DFT results

Within r²SCAN, La2Ag3Al (Fmmm) is found to have a 3p-projected electron count per Al site in the occupied bands of 2.3 and an occupied Al 3p band centre relative to E_F of -1.78 eV. Li3NpSn2S6 (C2/m) was studied in r²SCAN, where its 6d-projected electron count per Np site in the occupied bands equals 2.4, its 5f-projected electron count per Np site in the occupied bands equals 3.9, its occupied Np 5f band centre relative to E_F equals -1.46 eV, its 5s-projected electron count per Sn site in the occupied bands equals 1.8, its occupied Sn 5s band centre relative to E_F equals -5.49 eV and its 5p-projected electron count per Sn site in the occupied bands equals 1.7. Within r²SCAN, Sc4Ga5Si2 (P2/m) is found to have a 3d-projected electron count per Sc site in the occupied bands of 1.9, an occupied Sc 3d band centre relative to E_F of -1.77 eV, a 4s-projected electron count per Ga site in the occupied bands of 1.1, an occupied Ga 4s band centre relative to E_F of -6.53 eV, a 4p-projected electron count per Ga site in the occupied bands of 2.3 and an occupied Ga 4p band centre relative to E_F of -3.06 eV. VFeB3 (Cmcm) was studied in r²SCAN, where its 3d-projected electron count per V site in the occupied bands equals 3.9, its occupied V 3d band centre relative to E_F equals -3.31 eV, its 3d-projected electron count per Fe site in the occupied bands equals 6.8, its occupied Fe 3d band centre relative to E_F equals -2.87 eV, its 2p-projected electron count per B site in the occupied bands equals 2.6 and its occupied B 2p band centre relative to E_F equals -5.98 eV. Within r2SCAN+rVV10, Rb3Tl2InI6 (C2/m) is found to have a 4p-projected electron count per Rb site in the occupied bands of 6.0, a centre of gravity of the occupied Rb 4p states with respect to the top of the valence band of -10.38 eV, a 6s-projected electron count per Tl site in the occupied bands of 2.0, a centre of gravity of the occupied Tl 6s states with respect to the top of the valence band of -4.10 eV, a 6p-projected electron count per Tl site in the occupied bands of 0.9 and a 5s-projected electron count per In site in the occupied bands of 2.0. Er2Al (Pnma) was studied in r²SCAN, where its 5d-projected electron count per Er site in the occupied bands equals 2.1, its occupied Er 5d band centre relative to E_F equals -1.63 eV, its 3p-projected electron count per Al site in the occupied bands equals 2.4 and its occupied Al 3p band centre relative to E_F equals -1.89 eV. Within r²SCAN, Ca2PtAu3Sn4 (P-4m2) is found to have a 5d-projected electron count per Pt site in the occupied bands of 9.2, an occupied Pt 5d band centre relative to E_F of -3.18 eV, a 5d-projected electron count per Au site in the occupied bands of 9.7, an occupied Au 5d band centre relative to E_F of -5.20 eV, a 5s-projected electron count per Sn site in the occupied bands of 1.6 and an occupied Sn 5s band centre relative to E_F of -7.60 eV. Within r²SCAN, CaNb3O8 (Cm) is found to have a 4d-projected electron count per Nb site in the occupied bands of 2.6, an occupied Nb 4d band centre relative to E_F of -6.41 eV, a 2p-projected electron count per O site in the occupied bands of 4.9 and an occupied O 2p band centre relative to E_F of -5.50 eV. Within r²SCAN, Y2CoNi3P4 (P-4m2) is found to have a 3p-projected electron count per P site in the occupied bands of 3.7 and an occupied P 3p band centre relative to E_F of -4.95 eV. Within r²SCAN, Cm(SO4)F (Pnma) is found to have an occupation number n_6d per Cm atom of 1.0, an occupied Cm 6d band center relative to the VBM of -4.19 eV, an occupation number n_5f per Cm atom of 7.1, an occupied Cm 5f band center relative to the VBM of -0.35 eV, a 3p-projected electron count per S site in the occupied bands of 1.2 and a centre of gravity of the occupied S 3p states with respect to the top of the valence band of -6.61 eV. SrB2Se4 (R-3) was studied in r2SCAN+rVV10, where its 2p-projected electron count per B site in the occupied bands equals 2.3, its 4p-projected electron count per Se site in the occupied bands equals 4.5 and its centre of gravity of the occupied Se 4p states with respect to the top of the valence band equals -2.14 eV. Within r2SCAN+rVV10, La10Os2Br15 (P-1) is found to have a 5d-projected electron count per La site in the occupied bands of 1.9, a centre of gravity of the occupied La 5d states with respect to the top of the valence band of -3.24 eV, a 4f-projected electron count per La site in the occupied bands of 0.2, a centre of gravity of the occupied La 4f states with respect to the top of the valence band of -2.86 eV, a 5d-projected electron count per Os site in the occupied bands of 6.9 and a centre of gravity of the occupied Os 5d states with respect to the top of the valence band of -2.40 eV. Within r²SCAN, NdPS4 (I41/acd) is found to have a 5d-projected electron count per Nd site in the occupied bands of 1.7, a 3p-projected electron count per P site in the occupied bands of 2.8, a 3p-projected electron count per S site in the occupied bands of 4.6 and a centre of gravity of the occupied S 3p states with respect to the top of the valence band of -2.11 eV. Y2Mg (Cmcm) was studied in r²SCAN, where its 4d-projected electron count per Y site in the occupied bands equals 2.3 and its occupied Y 4d band centre relative to E_F equals -0.91 eV. Na2RuTeO6 (R3) was studied in r²SCAN, where its 4d-projected electron count per Ru site in the occupied bands equals 5.8, its centre of gravity of the occupied Ru 4d states with respect to the top of the valence band equals -3.73 eV, its 5s-projected electron count per Te site in the occupied bands equals 0.8, its centre of gravity of the occupied Te 5s states with respect to the top of the valence band equals -10.74 eV, its 5p-projected electron count per Te site in the occupied bands equals 1.3 and its centre of gravity of the occupied Te 5p states with respect to the top of the valence band equals -6.94 eV. Within r²SCAN, BaU2B2O10 (C2/m) is found to have a 2p-projected electron count per B site in the occupied bands of 1.0, a centre of gravity of the occupied B 2p states with respect to the top of the valence band of -4.36 eV, a 2p-projected electron count per O site in the occupied bands of 4.6 and a centre of gravity of the occupied O 2p states with respect to the top of the valence band of -2.38 eV. RbK3Ag2Bi2 (Pm) was studied in r2SCAN+rVV10, where its 4p-projected electron count per Rb site in the occupied bands equals 6.0, its centre of gravity of the occupied Rb 4p states with respect to the top of the valence band equals -11.88 eV, its 3p-projected electron count per K site in the occupied bands equals 6.0, its centre of gravity of the occupied K 3p states with respect to the top of the valence band equals -14.68 eV, its 4d-projected electron count per Ag site in the occupied bands equals 9.9 and its centre of gravity of the occupied Ag 4d states with respect to the top of the valence band equals -3.85 eV. BaGeSiS4 (P21/m) was studied in r2SCAN+rVV10, where its 5p-projected electron count per Ba site in the occupied bands equals 6.0, its centre of gravity of the occupied Ba 5p states with respect to the top of the valence band equals -12.14 eV, its 4s-projected electron count per Ge site in the occupied bands equals 1.8, its centre of gravity of the occupied Ge 4s states with respect to the top of the valence band equals -6.23 eV, its 4p-projected electron count per Ge site in the occupied bands equals 2.0 and its 3p-projected electron count per Si site in the occupied bands equals 2.2. Sr2MgAu3In4 (P-4m2) was studied in r²SCAN, where its 5d-projected electron count per Au site in the occupied bands equals 9.7, its occupied Au 5d band centre relative to E_F equals -4.76 eV, its 5s-projected electron count per In site in the occupied bands equals 1.4, its occupied In 5s band centre relative to E_F equals -5.56 eV, its 5p-projected electron count per In site in the occupied bands equals 2.6 and its occupied In 5p band centre relative to E_F equals -2.46 eV. Ti2MnCoPt2Ga2 (P-4m2) was studied in r²SCAN, where its 5d-projected electron count per Pt site in the occupied bands equals 8.9, its occupied Pt 5d band centre relative to E_F equals -4.69 eV, its 4s-projected electron count per Ga site in the occupied bands equals 1.2, its occupied Ga 4s band centre relative to E_F equals -7.95 eV, its 4p-projected electron count per Ga site in the occupied bands equals 2.8 and its occupied Ga 4p band centre relative to E_F equals -4.09 eV. Within r2SCAN+rVV10, K2CrHf2Se6 (C2/m) is found to have a 3p-projected electron count per K site in the occupied bands of 6.0, a centre of gravity of the occupied K 3p states with respect to the top of the valence band of -15.07 eV, a 3d-projected electron count per Cr site in the occupied bands of 4.7, a centre of gravity of the occupied Cr 3d states with respect to the top of the valence band of -2.25 eV, a 5d-projected electron count per Hf site in the occupied bands of 2.6 and a 4p-projected electron count per Se site in the occupied bands of 4.8. Y2IrCuGa4 (Amm2) was studied in r²SCAN, where its 4d-projected electron count per Y site in the occupied bands equals 2.1, its occupied Y 4d band centre relative to E_F equals -2.58 eV, its 5d-projected electron count per Ir site in the occupied bands equals 8.0, its occupied Ir 5d band centre relative to E_F equals -2.74 eV, its 3d-projected electron count per Cu site in the occupied bands equals 9.6 and its occupied Cu 3d band centre relative to E_F equals -3.52 eV. Within r²SCAN, Ba2Cr3As2O2 (I4/mmm) is found to have a 4p-projected electron count per As site in the occupied bands of 4.2, an occupied As 4p band centre relative to E_F of -2.81 eV, a 2p-projected electron count per O site in the occupied bands of 5.2 and an occupied O 2p band centre relative to E_F of -3.89 eV. Within r²SCAN, K2Ge(IO3)6 (R-3) is found to have a 5p-projected electron count per I site in the occupied bands of 2.2, a centre of gravity of the occupied I 5p states with respect to the top of the valence band of -5.01 eV, a 2p-projected electron count per O site in the occupied bands of 4.9 and a centre of gravity of the occupied O 2p states with respect to the top of the valence band of -2.28 eV. Within r²SCAN, NaTbGeO4 (Pnma) is found to have a 5d-projected electron count per Tb site in the occupied bands of 1.2, a centre of gravity of the occupied Tb 5d states with respect to the top of the valence band of -2.25 eV, a 4s-projected electron count per Ge site in the occupied bands of 0.5, a centre of gravity of the occupied Ge 4s states with respect to the top of the valence band of -6.07 eV, a 4p-projected electron count per Ge site in the occupied bands of 1.0 and a centre of gravity of the occupied Ge 4p states with respect to the top of the valence band of -3.29 eV. Chevrel-phase Mo3Te4 was studied in r²SCAN, where its 4d-projected electron count per Mo site in the occupied bands equals 5.3, its occupied Mo 4d band centre relative to E_F equals -2.23 eV, its 5s-projected electron count per Te site in the occupied bands equals 1.8, its occupied Te 5s band centre relative to E_F equals -11.20 eV, its 5p-projected electron count per Te site in the occupied bands equals 4.2 and its occupied Te 5p band centre relative to E_F equals -2.77 eV. Ba2PtCuZn6 (R-3m) was studied in r²SCAN, where its 5p-projected electron count per Ba site in the occupied bands equals 6.0, its occupied Ba 5p band centre relative to E_F equals -14.09 eV, its 5d-projected electron count per Pt site in the occupied bands equals 9.4, its occupied Pt 5d band centre relative to E_F equals -3.58 eV, its 3d-projected electron count per Cu site in the occupied bands equals 9.8 and its occupied Cu 3d band centre relative to E_F equals -3.28 eV. LaPd3Zn9 (C2/m) was studied in r²SCAN, where its 5d-projected electron count per La site in the occupied bands equals 2.9, its occupied La 5d band centre relative to E_F equals -2.31 eV, its 4f-projected electron count per La site in the occupied bands equals 0.2, its occupied La 4f band centre relative to E_F equals -2.18 eV, its 4d-projected electron count per Pd site in the occupied bands equals 9.5 and its occupied Pd 4d band centre relative to E_F equals -3.45 eV. Ba3Ni3Ga8 (Immm) was studied in r²SCAN, where its 4p-projected electron count per Ga site in the occupied bands equals 2.4 and its occupied Ga 4p band centre relative to E_F equals -2.98 eV. Within r²SCAN, Sc2FeRu4RhB2 (P4/mbm) is found to have a 4d-projected electron count per Rh site in the occupied bands of 8.2, an occupied Rh 4d band centre relative to E_F of -3.36 eV, a 2p-projected electron count per B site in the occupied bands of 2.4 and an occupied B 2p band centre relative to E_F of -4.06 eV. Within r²SCAN, Ni5ZnGa4 (P4/mmm) is found to have a 3d-projected electron count per Ni site in the occupied bands of 9.0, an occupied Ni 3d band centre relative to E_F of -2.13 eV, a 3d-projected electron count per Zn site in the occupied bands of 10, an occupied Zn 3d band centre relative to E_F of -7.53 eV, a 4s-projected electron count per Ga site in the occupied bands of 1.1 and an occupied Ga 4s band centre relative to E_F of -7.87 eV. KCeBe2H8 (R-3m) was studied in r²SCAN, where its 3p-projected electron count per K site in the occupied bands equals 6.0, its centre of gravity of the occupied K 3p states with respect to the top of the valence band equals -13.95 eV, its 5d-projected electron count per Ce site in the occupied bands equals 1.6, its centre of gravity of the occupied Ce 5d states with respect to the top of the valence band equals -4.14 eV, its 4f-projected electron count per Ce site in the occupied bands equals 1.2 and its centre of gravity of the occupied Ce 4f states with respect to the top of the valence band equals -0.35 eV.